Computed values

Scandium diffusing by the vacancy mechanism in hexagonal tantalum nitride in P6̄2m, No. 189 (substitutional on the Ta site, paired with V_Ta) was studied in RPBE on r2SCAN geometries (remark: not checked against measurements; may not be converged with the cell's size), where its Eb(solute–vacancy), with Eb > 0 for attraction equals -0.32 eV. Within r2SCAN on HSE06 geometries, the nitrogen–fluorine complex (N_O–F_O) in hexagonal lanthanum oxide in P3̄m1, No. 164 (charge -1, spin 1/2, on the O site with 6 La at a mean 2.73 Å and the O site with 4 La at a mean 2.39 Å, about Cs symmetry, nucleus: O with 4 La at 2.32 to 2.46 Å, 2.46 Å from the atom with the most spin, mean of 2 alike) (remark: this charge is never the stable one; the defect's images may have set the spin's place; the sign means little, as η is near 1) is found to have a ¹⁷O quadrupole coupling constant of 0.94 MHz. Within r2SCAN on HSE06 geometries, a substitutional bromine impurity at the oxygen site (Br_O) in c-indium oxide (charge +2, spin 1/2, about C1 symmetry, nucleus: In with 4 O at 2.05 to 2.13 Å and 1 Br at 2.48 Å, 2.54 Å from the atom with the most spin) (remark: the isotropic part lacks core polarization) is found to have a Fermi contact hyperfine parameter a of ¹¹⁵In of -9.50 MHz and a ¹¹⁵In dipolar hyperfine coupling T (A∥ = A_iso + 2T) of -1.72 MHz. Within HISS, threefold-coordinated Si with back bonds to one Ge, one O and one Si near the interface of HfO₂/SiO₂ on Si-strained Si₀.₅Ge₀.₅(001) (0.4 Å into the Si0.5Ge0.5 from interface 4, the lower (001) face of Si0.5Ge0.5 against SiO2, total charge -1, reaction: Si-H + H in a bond of the channel → bare Si + H2) (remark: one path at one site in one model; the bonds that change differ from those named; the same calculation in HSE06 missed its lab check) is found to have an activation barrier in the forward direction of 1.76 eV, a back-reaction barrier, Eb,rev of 0.73 eV and a ΔE = E_final − E_initial of 1.03 eV. Within ωB97M-V/C-PCM//B3LYP-D4, the aqueous cleavage of the B-O bond of [BF3-OH]⁻ by HF with H3O⁺ (3 further explicit waters, etchant at 1 mol/L, its parts already together, direct path with no adduct) (remark: this method missed its lab check) is found to have a ΔG‡ at 25 °C (maximum rise in G from the reactants or any prior minimum) of 76.6 kJ/mol and a log10 of the per-bond transition state theory rate in s⁻¹ at 25 °C with 1 M preformed etchant complex of -0.6. The etch step (*Ge)GeCl3 → *GeCl + GeCl2(g) (GeCl2 leaving) on slab of Ge(111) whose top-layer atoms are each capped with one H (periodic slab with a lateral area of 1.25 nm²) was studied in r2SCAN+rVV10 (remark: not checked against measurements), where its ΔEr with products still adsorbed equals 0.60 eV. Within r2SCAN on r2SCAN+rVV10 geometries, an In atom (in C10H14InO4; bonded to 4 O, and to 2 O of the surface) of the adsorbed product of the step O-H* + In(acac)3 → O-In(acac)2* + Hacac on hydroxylated wurtzite ZnO(0001), with 5.6 bridging OH per nm² (coverage 0.92 per nm²) (remark: the slab has an unscreened polarization field; the product may have lower forms) is found to have an atoms-in-molecules (AIM) charge on In in the ground state of 2.01 e, a Bader charge on core-ionised In, counting the hole's positive charge of 2.47 e and an increase in the adsorbate's Bader electron population with the core hole (an overestimate of the charge transfer) of 0.28. an interstitial Ba in p-OSG (SiCOH), CH3/Si = 2/3 (+1 charge state, Fermi level at the middle of the gap, averaged over supercells using the most stable site in each) was studied in DD-PBE0 on r2SCAN geometries (remark: not checked against measurements; the glass is a bond-switching model), where its insertion energy relative to an isolated Ba atom equals -3.11 eV.